Calculated properties

Q: What does CCSD(T)//ωB97X-D3(BJ) give for gaseous SnH2(NMe2)2 (name: bis(dimethylamido)dihydridotin) (remark: not checked against measurements)?
A: The IE_v is 7.96 eV and the adiabatic ionisation energy is 7.30 eV.

Task: estimate the ωB97M-V//ωB97X-D3(BJ) result for gaseous PdF(hfac) (name: fluoro(hexafluoroacetylacetonato)palladium) (remark: not checked against measurements).
Answer: IE_v 10.25 eV, adiabatic ionisation energy 9.87 eV, EA_v 2.58 eV and adiabatic electron affinity (EA_a) 3.33 eV